At the PET-MAD-S 1.6+D3(BJ) (machine-learned potential) level, orthorhombic CH<sub>2</sub>ClI (space group Pna2<sub>1</sub>) (at 2 GPa) shows a lowest optical-branch frequency at the BZ center (negative for an imaginary mode) of 16.56 1/cm. According to PET-MAD-S 1.6 (machine-learned potential), fergusonite yttrium niobate (space group C2/c) (+1.12% shear strain between [100] and [010]) has a strain energy of 0.292 meV/atom and a shearing stress (τ) of 0.645 GPa. At the r2SCAN level, orthorhombic In<sub>3</sub>Cr<sub>2</sub>Hf<sub>3</sub> (space group Immm) (spins alternating (001) planes) shows an average DOS within approximately ±0.4 eV of the Fermi level of 0.695 states/eV per atom and a highest spin moment of any atom of 2.596 Bohr magnetons. At the non-SCC DFTB+LJ (tight binding) level, h-boron nitride (+0.5% uniaxial strain along [1-100]) shows an electron effective mass m* of 0.57 mₑ. At the PBEsol+DMFT level, triple perovskite barium cobalt tantalate shows a largest long-lived d-shell local moment in the paramagnetic state of 2.862 Bohr magnetons and a largest instantaneous d-shell moment m<sub>inst</sub> of 2.892 Bohr magnetons. According to optPBE-vdW, Pd7Ge (space group Fm-3m) has an average DOS within approximately ±0.2 eV of the Fermi level of 1.360 states/eV per atom, a VRH shear modulus G of 36.82 GPa, an E<sub>Hill</sub> of 102.5 GPa, an elastic stiffness constant C<sub>11</sub> of 184.4 GPa, an elastic stiffness constant C<sub>12</sub> of 144.5 GPa and an elastic stiffness constant C<sub>44</sub> of 55.47 GPa. According to r2SCAN, triclinic rubidium orthosilicate (space group P-1) (-2% uniaxial strain along [100]) has a theoretical E<sub>g</sub> of 3.31 eV. At the PBEsol level, monoclinic HgPbSeTe (space group P2/m) shows an E<sub>form</sub> of -0.22 eV/atom.